r2SCAN+rVV10 gives ZrIn$_{2}$Se$_{3}$ [P2$_{1}$/m] a shear modulus of 12 GPa and a Young's modulus of 31 GPa.
r2SCAN gives La4PdSi3 [Pmm2] a shear modulus of 26 GPa and a Young's modulus of 68 GPa.
r2SCAN gives CoCrP [Pnma] a shear modulus of 46 GPa and a Young's modulus of 119 GPa.
r2SCAN gives Ni$_{2}$CaSi$_{3}$ [I4/mmm] a shear modulus of 63 GPa and a Young's modulus of 161 GPa.
r2SCAN+rVV10 predicts that CuBiTe [C2/m] has a shear modulus of 11 GPa and a Young's modulus of 28 GPa.
r2SCAN predicts that W$_{7}$TeO$_{24}$ [P1] has a shear modulus of 55 GPa and a Young's modulus of 123 GPa.
r2SCAN+rVV10 gives Sillén X1 phase BiBaO$_{2}$Br a shear modulus of 23 GPa and a Young's modulus of 58 GPa.
r2SCAN+rVV10 predicts that NaCl-type ScSe has a shear modulus of 46 GPa and a Young's modulus of 118 GPa.